## P6/mmm SrAg5(11-21) on P63/mmc Ru(10-11), fit 2
r2SCAN+rVV10 results
work of separation: 2.74 J m⁻²
shortest distance across the interface: 2.63 Å
Φ(film) − Φ(substrate): -1.43 eV

## Im-3m Li(100)/Fm-3m HoAs(100) stack
r2SCAN+rVV10 results
work of separation: 1.04 J m⁻²
shortest distance across the interface: 2.41 Å
Φ(film) − Φ(substrate): -0.919 eV